Calculated properties

DFT (PBEsol) gives arsenic replacing nitrogen (As_{N}) (next to 6 Ta) in TaWN2 in Pmm2, no. 25 (1 of 12 replaced) (remark: doubtful: it includes the strain energy of another functional's geometry) a substitutional energy of 5.07 eV.
DFT (PBEsol) predicts that bismuth replacing germanium (Bi_{Ge}) in PtPdGeSi in P2_1/m, no. 11 (1 of 8 replaced) has a substitutional energy of 1.46 eV.
PET-OMAD-S+D3(BJ) (machine-learned potential) predicts that germanium replacing arsenic (Ge_{As}) in ordered AlP0.5As0.5 in R3m, no. 160 (1 of 7 replaced) has a substitutional energy of 1.79 eV.
DFT-LDA predicts that selenium replacing nitrogen (Se_{N}) in BaN2 in C2/c, no. 15 (1 of 16 replaced) (remark: doubtful: it includes the strain energy of another functional's geometry) has a substitutional energy of 1.66 eV.